Computed values

Within DFT (r2SCAN), a Si dangling bond (backed by two C and one N) with added H near the interface of nitrided SiO2 on 4H-SiC(11-20) (interface 1, depth 0.7 Å on the 4H-SiC side) (remark: one site in one model; a lower structure may be missing; the same calculation in HSE06 missed its lab check) is found to have a binding energy (positive if bound) relative to interstitial H 6.8 Å into the 4H-SiC (Fermi level at the VBM of 4H-SiC) of 1.78 eV, a binding energy (positive if bound) relative to interstitial H 6.8 Å into the 4H-SiC (Fermi level at mid-gap of 4H-SiC) of 3.99 eV and a binding energy (positive if bound) relative to interstitial H 6.8 Å into the 4H-SiC (Fermi level at the CBM of 4H-SiC) of 2.62 eV.